Computed values

We ran HSE06-D3(BJ)//r2SCAN+rVV10 on the reaction SiHCl3(g) → SiCl3* + H* (dissociative adsorption) at the two atoms of one dimer (bare Si and bare Si) on clean Si(001)-2×1 (2.36 nm² cell) (remark: not checked against measurements) and found that its ΔE$_{ads}$ before reaction (negative if bound) is -0.54 eV and its product energy referenced to the separated reactants is -2.65 eV.
When the reaction O-AlEt2* + NH2 → O-AlEt(CH2CH2)* + NH3 (hydrogen abstraction by a radical; following O-H* + AlEt3 → O-AlEt2* + C2H6; the grafted Al is bonded to one O and one OH of the surface) on α-cristobalite SiO$_2$(101) surface with 4.9 single silanol groups/nm² (1.63 nm² cell) is calculated with RPBE//r2SCAN+rVV10 (remark: not checked against measurements; no other adsorption site was searched), the pre-reaction adsorption energy (negative = energetically favorable) is -0.32 eV.